Calculated properties

- Bi₂O₂(CN₂) (space group Cmce): DFT-r2SCAN electronic permittivity 6.86
- Ir₂HgTe (iridium mercury telluride) (space group P6̄m2), element: Te: PET-OMAD, harmonic (on a structure that the potential relaxed and DFT didn't) lowest optical phonon at Γ (negative if imaginary) by a learned potential 102 cm⁻¹, highest phonon at Γ without the LO shift by a learned potential 166 cm⁻¹, lowest phonon among the waves that double the cell (negative if imaginary) by a learned potential 38 cm⁻¹, most imaginary phonon (negative, or 0 if there is none) by a learned potential 0 cm⁻¹, top of the phonon spectrum by a learned potential 203 cm⁻¹, mean phonon frequency by a learned potential 118 cm⁻¹
- intermetallic NaMg₂RhPd₂ (space group P4/mmm): DFT-r2SCAN resistivity at 300 K 3.8 μΩ cm
- BaRh₂Ge₂ (barium rhodium germanide) (space group I4/mmm): DFT-r2SCAN formation energy -0.82 eV/atom
- ordered Hf₂In₂.₅Al₀.₅ (space group P4/m): DFT-r2SCAN density 10.42 g/cm³, energy above competing phases 30 meV/atom, cohesive energy 4.37 eV/atom, states at Fermi level 0.47 per eV per atom
- LiBiTe₂ (lithium bismuth telluride) (space group R3̄m), temperature: 300, doping: 20: r2SCAN with spin-orbit coupling conductivity mass with 10²⁰ electrons per cm³ at 300 K 0.38 mₑ, peak power factor with electrons at 300 K for 10 fs 3.7 μW/(cm K²), peak power factor with electrons at 300 K for 10 fs along the best axis 5.7 μW/(cm K²), conductivity mass with 10²⁰ holes per cm³ at 300 K 0.86 mₑ, peak power factor with holes at 300 K for 10 fs 33.7 μW/(cm K²), peak power factor with holes at 300 K for 10 fs along the best axis 36.2 μW/(cm K²)
- CsLaGeS₄ (space group P2₁): DFT-PBEsol volume 28.4 Å³/atom
- nickelphosphide (Ni₃P): r2SCAN, from the Fermi surface mean plasma frequency 2.61 eV
- intermetallic Li₂Ag₅In (space group P4/mmm): phonons alone in PBEsol, at 300 K mean free path of electrons at 300 K 20.3 nm
- intermetallic HgCdPb₃ (space group I4mm): anisotropic Eliashberg theory in PBEsol superconducting temperature by anisotropic Eliashberg theory 3.6 K
- niccolite (NiAs): r2SCAN, from the optical spectrum plasma energy of the free electrons 6.65 eV
- Be₂(NO₂)F₅ (space group C2): BSE on r2SCAN linear dichroism of the N K edge 23.143 Mb, depth of the N K edge's first peak under the conduction band by the Bethe-Salpeter equation 9.2 eV